{"compound": "FeRhAl2", "space_group": "No. 139", "method": "DFT-r2SCAN", "volume-normalized absorption cross section of a small nanosphere in water (400–700 nm) [μm²/μm³]": 19, "volume-normalized absorption cross section of a small nanosphere in water (700–1350 nm) [μm²/μm³]": 3.9}
{"compound": "CoZn", "space_group": "No. 129", "method": "DFT-r2SCAN", "local magnetic moment on Co [Bohr magnetons]": 1.88}